We ran HSE06+SOC on conduction-band electrons in Ag2PbGeS4 (space group Ama2, orthorhombic) and found that its Seebeck coefficient α for a doping density of 1e+18/cm³ at 600 K is -658 μV/K, its Seebeck coefficient α for a doping density of 1e+19/cm³ at 600 K is -460 μV/K, its Seebeck coefficient α for a doping density of 1e+20/cm³ at 600 K is -266 μV/K and its Seebeck coefficient α for a doping density of 1e+21/cm³ at 600 K is -94 μV/K.